[r²SCAN+rVV10] Si0.5Ge0.5(100)-(2×1), with one H on each dimer atom, etch step (*Ge)(*GeH)(*Si)SiH + H2O(g) → (*Ge)(*GeH)SiH(OH) + *SiH (H2O breaking the Si-Si back bond), at the Si that starts bonded to H at 1.49, Si at 2.36, Ge at 2.40 and Ge at 2.45 Å, whose 2.36 Å bond breaks, 1.22 nm² cell (remark: not checked against measurements; one random arrangement of the alloy): pre-reaction adsorption energy (negative = favorable) = -0.26 eV, reaction energy from separated reactants to product = -0.19 eV, reaction energy from separated reactants to product at the most favorable site found = -0.26 eV
[RPBE on rescaled rev-vdW-DF2 geometries] O in place of one Ta atom in the top plane of the Ta(110) surface, O relaxes off the site (remark: the same calculation in rev-vdW-DF2 missed its lab check on pure metals; metastable, as the impurity lies lower away from the site): formation energy of substitutional O on the Ta site relative to H2O(g) − H2(g) and Ta(s) = -0.95 eV, E_seg (vs. equivalent site 4.6 Å deep, negative when this site is preferred) = -1.87 eV
[rev-vdW-DF2//r²SCAN+rVV10] a-Si2N2O with NH2, OH and NH surface densities of 1.7, 3.4 and 3.4 nm⁻², reaction N-H* + SiMe3(NMe2) → N-SiMe3* + HNMe2 (SiMe3(NMe2) = (dimethylamino)trimethylsilane), 1.18 nm² supercell (remark: r2SCAN+rVV10 missed its lab check on barriers; its edge-sharing tetrahedra may be unusually reactive; one patch of a glass that a learned potential made; the slab has a lower form): ΔE‡ (from the adsorbed state) = 1.15 eV, ETS relative to the separated reactants = 0.42 eV
[PBE0-D3(BJ)//ωB97X-D3(BJ) (ωB97X-V for some structures)] gas-phase reaction MoOF4 + cyclo[CH2SiH2CH2SiH2] → MoO(CH2SiH2CH2SiH2F)F3, second reactant: a molecular model of a carbosilane ring of two Si; surface modeled: a low-k organosilicate (remark: not checked against measurements): activation enthalpy ΔH‡ at 298 K for the singlet pathway from isolated reactants = 87.5 kJ/mol
[RPBE at r²SCAN's lattice] diamond cubic Si in Fd-3m, B on Si's site next to interstitial O, charge -1, C1 but nearly Cs symmetry, local vibrational mode: the highest of 5, an asymmetric Si-O-Si stretch: harmonic vibrational frequency (64-site supercell, single k-point) = 1077 1/cm
[LAK on r²SCAN geometries] a-In–Ga–Zn–O with cation ratio In:Ga:Zn = 5:1:6, Zn atom (bonded to 4 O at 1.91 to 2.10 Å), quenched sample no. 1, free of defects (remark: such values missed their lab check; a learned potential made the glass): electric quadrupole interaction constant C_Q(⁶⁷Zn) = 22.8 MHz
[RPBE] orthorhombic nickel monosilicide in Pnma, #62 (remark: not checked against measurements): squared Drude plasma frequency (ħω_p)² along a = 31.3 eV², squared Drude plasma frequency (ħω_p)² along b = 28.3 eV², square of the intraband plasma energy along the c axis = 22.1 eV²
[HSE06] ordered Hf0.5Zr0.5O2 in Pc, #7, carbon–silicon defect pair (CO–SiHf), ordered alloy, lowest-energy configuration for each charge state (remark: the supercell may bias an open shell's anisotropy; its two charges lie on unlike sites or axes; a charge isn't stable at this strain; not checked against measurements): (+1/-2) charge transition level above the VBM at -1.5% hydrostatic volume change = 3.556 eV, ε(+1/-2) − E_VBM at -2% biaxial (001) strain = 3.635 eV, ε(+1/-2) − E_VBM at +2% biaxial (001) strain = 3.414 eV
[r²SCAN+rVV10] Ta(NMe2)5 adsorbed on Ge(100)-(2×1), with one Cl on each dimer atom, adsorbed without dissociation, 0.78/nm² (remark: not checked against measurements; the gap nearly closes, so it's sensitive to the cell and method): Ead (negative values indicate attraction to the surface) = -0.75 eV
[PBEsol] YIr3B2 in P6/mmm, r2SCAN structure: product of bulk resistivity and electron mean free path for current along a, with constant mean free path = 25.5 ×10⁻¹⁶ Ω m², ρλ along the c axis at constant λ = 8.48 ×10⁻¹⁶ Ω m², resistivity × mean free path (constant MFP, based on direction-averaged conductivity) = 15.3 ×10⁻¹⁶ Ω m²
[r²SCAN+rVV10] chlorinated m-HfO2(-111) with 9.2 Cl/nm², reaction Hf(tfac)* + Cl* + Htfac(g) → Hf(tfac)2* + HCl(g) (tfac = trifluoroacetylacetonate) at a top Hf atom (originally bonded to 4 O and 3 Cl), 1.31 nm² surface cell (remark: not checked against measurements; includes the strain of a crowded layer; may include a rearrangement of the surface): ligand uptake energy (negative = exothermic) = -0.45 eV
[r2SCAN] CoSi2 in Fm-3m, free-standing 1.23 nm thick (111) film, 12 atomic layers, both faces Si-terminated and cut 0.77 Å above the next Co layer, with 8.2 H atoms/nm² adsorbed in an ordered layer on the top face: density of states at the Fermi energy per conductor atom = 0.407 states/(eV atom)